formula  system  theory  remark  C 1s binding energy (referenced to the vacuum level of the adsorbate-free surface, calibrated to one measured line) [eV]
hydroxylated (001) face of monoclinic-phase HfO2 bearing 7.6 bridging OH groups per square nanometer  C atom (in C12H29N3Ta; bonded to N and 3 C) of the adsorbed product of the step O-H* + Ta(NtBu)(NEt2)3 → O-Ta(NtBu)(NEt2)2* + HNEt2, surface concentration Γ = 0.95 nm⁻²  HSE06 ΔSCF on r2SCAN+rVV10 geometries  its lab check passed, but had no case like this; the product may have lower forms  290.69